{"formula": "Pm(0001)/SiC(110) [F-43m] contact", "xc": "r2SCAN+rVV10 with HSE06 band edges", "remark": "this method failed a lab check: a barrier's change between two metals on one substrate; 4f levels left out", "Schottky barrier to the conduction band [eV]": 0.83, "Schottky barrier to the valence band [eV]": 1.40}
{"formula": "ScNiGa2 on Si(110)", "xc": "r2SCAN", "areal energy density of the interface [J/m2]": 0.62}
{"formula": "ZrRh3(111)/Ir(111)", "xc": "r2SCAN+rVV10", "interface separation energy [J/m2]": 5.68, "shortest film–substrate distance [Å]": 2.70, "Φ(ZrRh3) − Φ(Ir) [eV]": -1.05}
{"formula": "TiH2(101)/Si(100)", "xc": "r2SCAN+rVV10", "shortest film–substrate distance [Å]": 2.20, "interfacial dipole [eV]": -0.63}
{"formula": "crystalline NbC on amorphous HfO2 with 4.5 O/nm² between them", "xc": "r2SCAN", "remark": "a learned potential made the glass", "vacuum work function of the electrode cleaved from the insulator [eV]": 5.105}
{"formula": "AlGaAs2(112) [zincblende (110)] covered by ZnSnAs2(110), lattice match 3", "xc": "r2SCAN+rVV10 with dielectric-dependent hybrid r2SCAN band edges", "remark": "not checked against measurements", "band offset VBM(ZnSnAs2) − VBM(AlGaAs2) [eV]": 0.44, "band offset CBM(ZnSnAs2) − CBM(AlGaAs2) [eV]": -0.79}
{"formula": "La0.9Si0.1O1.55/Si", "xc": "r2SCAN with hybrid band edges", "remark": "a learned potential made the glass; this method failed its lab check", "electron barrier height [eV]": 1.986, "hole barrier height [eV]": 2.338}
{"formula": "ScNiSi/diamond(110) Schottky junction", "xc": "r2SCAN", "areal energy density of the interface [J/m2]": 3.90}
{"formula": "GaAs0.875P0.125/GaAs on GaAs0.875P0.125(001)", "xc": "HSE06+SOC", "band offset CBM(GaAs) − CBM(GaAs0.875P0.125) [eV]": -0.060, "band offset VBM(GaAs0.875P0.125) − VBM(GaAs) [eV]": -0.070, "calculated Eg(GaAs0.875P0.125) [eV]": 1.466, "calculated Eg(GaAs) [eV]": 1.335}
{"formula": "largely disordered AlPt on a HfO2 substrate", "xc": "r2SCAN", "remark": "a learned potential made the glass; this method failed its lab check", "effective work function (EWF) [eV]": 3.727}
{"formula": "amorphous Ho0.7Si0.3O1.41N0.16 on Ge", "xc": "dielectric-dependent PBE0", "remark": "a learned potential made the glass; this method failed its lab check; 4f levels left out", "calculated Eg,ins [eV]": 5.591}
{"formula": "rhombohedral Ga2O3(01-12) covered by GeAsSe(001)", "xc": "r2SCAN+rVV10 with HSE06 band edges", "band offset VBM(GeAsSe) − VBM(Ga2O3) [eV]": 1.15, "band offset CBM(GeAsSe) − CBM(Ga2O3) [eV]": -1.21}
{"formula": "Fe2B(001)/PtAl(100)", "xc": "r2SCAN+rVV10", "interface separation energy [J/m2]": 3.52, "shortest film–substrate distance [Å]": 2.18, "Φ(Fe2B) − Φ(PtAl) [eV]": 0.76}
{"formula": "ZnSnAs2(110) covered by InGaP2(112) [zincblende (110)], lattice match 3", "xc": "HSE06", "remark": "not checked against measurements", "band offset VBM(InGaP2) − VBM(ZnSnAs2) [eV]": -0.50, "band offset CBM(InGaP2) − CBM(ZnSnAs2) [eV]": 0.63}
{"formula": "Hf0.9Sm0.1O1.95/4H-SiC", "xc": "r2SCAN with hybrid band edges", "remark": "a learned potential made the glass; 4f levels left out", "hole barrier height [eV]": 2.126}
{"formula": "Hf0.6Sc0.4O1.8/4H-SiC", "xc": "r2SCAN with hybrid band edges", "remark": "a learned potential made the glass; this method failed a lab check: barrier for electrons", "electron barrier height [eV]": 0.652}